Simulation summary

Calculations on W2Cs3Br9 [R3m, #160] with r²SCAN+rVV10 yield an enthalpy of formation of -1.18 eV/atom.